First-principles data

When the aqueous cleavage of the Si-O bond of Si(OH)3-OB(OH)2 (a cluster model of borosilicate glass) by HO2⁻ (keeping its O-O bond) (3 further explicit waters, etchant at 1 mol/L, associative path) is calculated with ωB97M-V/SMD//B3LYP-D4 (remark: this method missed its lab check), the overall free-energy barrier ΔG‡ (25 °C, largest climb from the reactants or any earlier minimum) is 51.3 kJ/mol, the log10 k (Eyring, per bond, k in s⁻¹, 25 °C, 1 M etchant) is 3.8 and the common logarithm of the per-bond second-order rate constant k2 in L mol⁻¹ s⁻¹ (Eyring theory, 25 °C, infinite dilution) is 7.3.